First-principles data

We ran r2SCAN on barium stannate (BaSnO3) (space group #74) and found that its theoretical min. direct gap is 1.042 eV. Experimentally, BaSnO3 (Pm-3m) has a smallest direct gap of 3.5 eV (single crystal, onset of direct absorption, approximate, ellipsometry).
We ran PBE on InGa2PSb2 (space group #119) and found that its volume per atom is 29.2 A^3/atom.
When karrooite (magnesium dititanate) (space group #63) (ε_biax = +0.5% in the (001) plane) is calculated with PBE, the distance from oxygen to the furthest atom in its first coordination sphere is 2.074 Å and the strain perpendicular to the (001) plane is -0.382 %.
We ran r2SCAN on the platinum cobalt silicide PtCoSi2 (space group #123) (remark: doubtful: it includes the strain energy of another functional's geometry) and found that its ΔEf is -0.16 eV per atom.